Li2BeGeSe4 (space group I-4), on the lattice of Li2BeSiSe4 by SCAN0 -> calculated lowest direct bandgap 4.176 eV
NaGeP (space group R3m, rhombohedral) by DFT-LDA -> elastic stiffness coefficient c13 18.42 GPa, elastic stiffness coefficient c33 71.50 GPa, elastic stiffness coefficient c44 17.65 GPa, Poisson's ratio (Voigt–Reuss–Hill average) 0.236, polycrystalline longitudinal sound velocity 5.027 km/s, transverse acoustic velocity v_T in polycrystalline form 2.956 km/s
InAl2BSb4 (space group P3m1, trigonal) by MACE-MPA-0 (machine-learned potential) -> average volume per atom 28 Å^3/atom
Al2GaB2P5 (space group Cm) by hybrid DFT (HSE06) -> E_form -0.4 eV atom⁻¹
tantalum arsenide (TaAs) (space group I41md, tetragonal), [001]–[110] shear strain: +1.5% by DFT (r2SCAN) -> minimum optical phonon frequency ω_min at the Γ point (imaginary modes negative) 124.3 cm⁻¹
potassium hexafluoroniobate (KNbF6) (space group Fm-3m, cubic) by hybrid DFT (HSE06) -> mass per unit volume 2.151 g cm⁻³, mean nearest-neighbour (NN) spacing 1.993 angstrom, lattice parameter a 9.124 angstrom, average of the 6 shortest interatomic distances from the K site 2.665 angstrom
Mg4ZnO5 (space group Immm, orthorhombic), pressure: 8 GPa by DFT (r2SCAN) -> distance from magnesium to the furthest atom in its first coordination sphere 2.078 angstrom, relative change in volume ΔV/V_0 -4.109 %
Sr2Bi2O7 (space group Imma, orthorhombic) by DFT (r2SCAN) -> average volume per atom 15 Å^3/atom
CsAgBr2 (space group R-3m, rhombohedral) by DFT-LDA -> E_form -1.4 eV atom⁻¹
SrIr2In2 (space group I4/mmm, tetragonal) by HSEsol (remark: without LO-TO splitting) -> ω_max(Γ) 218 cm⁻¹
Ir3Au (space group R-3m, rhombohedral), (0001) in-plane biaxial strain of +2%, no out-of-plane cell relaxation by SevenNet-0 (machine-learned potential) -> minimum optical phonon frequency ω_min at the Γ point (imaginary modes negative) 31.54 cm⁻¹
SrCaAuAl (space group Amm2), on the lattice of SrCaAuZn by DFT-LDA -> density of electronic states g(E) within roughly 0.2 eV on either side of the Fermi level 0.823 states/eV per atom, mean Fermi speed 3.876 10⁵ m/s
Cu2HfAs2 (space group P-3m1) by HSE12s (remark: without LO-TO splitting) -> ω_max(Γ) 220 cm⁻¹
Sr2Mn2OSe2F2 (space group I4/mmm, tetragonal), pressure: 12 GPa by DFT (PBEsol) (remark: doubtful) -> density of electronic states g(E) within roughly 0.2 eV on either side of the Fermi level 0.423 states/eV per atom
Sc3In3Al2N8 (space group P2/m, monoclinic), uniaxial strain ∥ [010]: -3% by DFT (PBEsol) -> average volume per atom 11 Å^3/atom
Cu2Al2S2TeSe (space group P1, triclinic) by WC -> hole eff. mass (directional harmonic avg.) 0.380 m₀
LaIr3Rh2 (space group P6/mmm, hexagonal) by optB88-vdW -> average volume per atom 18 Å^3/atom
LiCuGa2Se2S2 (space group C2, monoclinic) by DFT-LDA -> average volume per atom 20 Å^3/atom
TaNb3BiN3 (space group Cm) by DFT (PBEsol) -> E_form -0.6 eV atom⁻¹
MgCd3Hg2S6 (space group P3m1, trigonal), uniaxial strain ∥ [11-20]: +1.6%, transverse dimensions constant by BEEF-vdW -> strain energy per atom 1.187 meV per atom, σ (uniaxial, tension positive) 1.104 GPa
MgZnGe2As4 (space group I-4) by r2SCAN-L -> E_form -0.3 eV atom⁻¹
WVN (space group P2/m) by DFT (PBEsol) -> polycrystalline longitudinal sound velocity 6.090 km/s, transverse acoustic velocity v_T in polycrystalline form 2.996 km/s, Debye temperature from elastic constants 450.3 K
famatinite-type Cu3AsSe4, uniaxial strain ∥ [001]: +1.6% by DFT-LDA -> average volume per atom 21 Å^3/atom
SrMg5P4 (space group P-3m1, trigonal) by DD-PBE0 -> calculated bandgap 1.9 eV